First-principles data

When Ga2Mg3O6 (R3m, no. 160) (-0.8% biaxial strain in the (0001) plane) is calculated with r2SCANh, the computed minimum vertical band gap is 4.308 eV. We ran HSE06 on NiFe2Hf3 (P4/mmm, no. 123) and found that its average DOS within approximately ±0.4 eV of the Fermi level is 0.449 states/eV per atom. We ran PET-MAD-S 1.6 (machine-learned potential) on CaRb2Cl2Br2 (I4/mmm, no. 139) and found that its formation enthalpy is -2.40 eV per atom. We ran r2SCAN+rVV10 on TlNaS (P4/nmm, no. 129) and found that its formation enthalpy is -0.83 eV per atom. When Ga2MoVZr2 (P-4m2, no. 115) is calculated with PBEsol, the elastic tensor component C33 is 291.0 GPa, the elastic tensor component C44 is 92.05 GPa and the Poisson's ratio (Hill) is 0.325. When AuAgCs6O2 (P-6m2, no. 187) is calculated with HSE06, the computed minimum vertical band gap is 2.303 eV. We ran r2SCAN+rVV10 on NaZrAsO5 (C2/c) and found that its volume is 13.3 Å^3/atom. We ran HSE06 on MnSiO3 (Pmma) (remark: not the ground state) and found that its magnetic moment is 1.00 μ_B/atom.